Computed values

removal of OH from gaseous ScH2(OH) to leave ScH2
functional: PBE0-D3(BJ)//ωB97X-D3(BJ)
remark: not checked against measurements
bond dissociation energy at 0 K: 5.43 eV

cleavage of the HfCl–Cl bond in gas-phase HfCl2
functional: B2GP-PLYP-D3(BJ)//ωB97X-D3(BJ)
remark: not checked against measurements; spin-contaminated
bond dissociation energy at 0 K: 5.24 eV

removal of NC4H8 from gaseous ZrCl3(NC4H8) to leave ZrCl3, ligand: pyrrolidino
functional: B2GP-PLYP-D3(BJ)//ωB97X-D3(BJ)
remark: not checked against measurements
bond dissociation energy at 0 K: 4.00 eV

gas-phase dissociation Mo(O)EtCl → MoEtCl + O
functional: B2GP-PLYP-D3(BJ)//ωB97X-D3(BJ)
remark: not checked against measurements; a ground state's spin is unsure
bond dissociation energy at 0 K: 6.60 eV

gas-phase dissociation Hf(tBu)Cl3 → HfCl3 + tBu
functional: PBE0-D3(BJ)//ωB97X-D3(BJ)
remark: not checked against measurements
bond dissociation energy at 0 K: 2.85 eV

cleavage of the PbF–O bond in gas-phase PbOF
functional: r2SCAN-D4//ωB97X-D3(BJ)
remark: not checked against measurements
bond dissociation energy at 0 K: 2.90 eV

gas-phase dissociation BH2(iPr) → BH(iPr) + H
functional: CCSD(T)//ωB97X-D3(BJ)
remark: not checked against measurements
bond dissociation energy at 0 K: 4.44 eV

removal of OH from gaseous NiO(OH) to leave NiO
functional: PBE0-D3(BJ)//ωB97X-D3(BJ)
remark: not checked against measurements
bond dissociation energy at 0 K: 3.50 eV

CF2Cl–CF2Cl bond cleavage in gas-phase CF2ClCF2Cl, parent molecule: 1,2-dichlorotetrafluoroethane
functional: PBE0-D3(BJ)//ωB97X-D3(BJ)
remark: not checked against measurements
bond dissociation energy at 0 K: 3.51 eV

removal of NCO from gaseous BCl2(NCO) to leave BCl2
functional: B2GP-PLYP-D3(BJ)//ωB97X-D3(BJ)
remark: not checked against measurements
bond dissociation energy at 0 K: 5.76 eV

gas-phase dissociation IrCp(SMe2) → IrCp + Me2S
functional: r2SCAN-D4//ωB97X-D3(BJ)
remark: not checked against measurements; a ground state's spin is unsure
bond dissociation energy at 0 K: 2.28 eV

the gas-phase dissociation BH(OEt) → BH + OEt
functional: r2SCAN-D4//ωB97X-D3(BJ)
remark: not checked against measurements; a structure keeps a stray imaginary mode
bond dissociation energy at 0 K: 5.37 eV